Computed values

ordered Al1.5Ga2.5C3 [Pm, No. 6] was studied in r2SCAN, where its CBM effective mass equals 0.25 m_0.
Within LDA, Zr_Ti in TiWNiCu [P4mm, No. 99] (25% Zr) (remark: doubtful: the average over energy may be far from the value at the Fermi level itself, and can even change the other way) is found to have a near-Fermi-level density of states (DOS, window half-width ≈ 0.4 eV) of 0.889 states/eV per atom.
Within r2SCAN, a neutral Ni vacancy (site 1 of 2) in AgNiSO4F [P-1] (32-atom cell) is found to have a mean radial displacement of the defect's first coordination shell (positive outward) of 0.100 Å and a largest displacement magnitude among host-lattice atoms of 0.406 Å.
Within r2SCAN, the (11-20) facet of BeHfSi [P6_3/mmc, No. 194] (5.5 Å film) is found to have a surface energy σ of 2.42 J/m2.
Within r2SCAN, the (100) surface of CaCo2SiP [I4mm] (3.8 Å film) is found to have a work function of 4.01 eV.
B_i^{0} in AuAg4In7 [Amm2, No. 38] (24-atom cell) was studied in TM, where its near-Fermi-level density of states (DOS, window half-width ≈ 0.4 eV) equals 0.353 states/eV per atom.
Within HSE03, Al2SiSe [I-42d, No. 122] is found to have a calculated minimum vertical band gap of 1.809 eV and a reciprocal of the direction-averaged inverse hole effective mass of 0.551 m_0.
SnGeSiC7 [Cm, No. 8] was studied in PET-MAD-S 1.6 (machine-learned potential), where its isotropic aggregate V_S equals 5.705 km s⁻¹ and its Debye temperature derived from elastic moduli equals 884.0 K.
Within PBEsol, CuAl4 [R-3m, No. 166] is found to have a volume of 15.0 A^3/atom.
The (100) facet of Pd3Au2AgSn6 [C2/m, No. 12] (6.6 Å film) was studied in r2SCAN, where its surface energy σ equals 0.92 J/m2.
The (010) facet of MgCd2STe2 [Imm2, No. 44] (13.2 Å film) was studied in TM (remark: doubtful: it includes the strain energy of another functional's geometry), where its surface energy σ equals 0.30 J/m2.
Within v2-sregTM, a neutral Rh-on-Mg antisite (site 1 of 2) in Mg2FeRh4Ge [P4/mmm] (32-atom cell) is found to have a near-Fermi-level density of states (DOS, window half-width ≈ 0.4 eV) of 0.402 states/eV per atom, an electron spin polarization in an energy window around E_F of -8.41 %, a total magnetic moment per cell of 17.59 μB and a largest atomic spin magnetic moment of 3.321 μB.